Computed values

Within r2SCAN+rVV10, the reaction N (adatom) + Si (top layer) → N (top layer) + Si (adatom) (incorporation of an adatom) on clean strained Si(001)-(2×1), ε_∥ = +3.0% (in-plane supercell area 2.51 nm²) (remark: a bare dimer is flat rather than buckled in some state; its electronic state is in doubt; on this stretched face a flat dimer may be lower) is found to have a mean bond length ⟨d(N–host)⟩ for N in the first surface layer of 1.83 Å.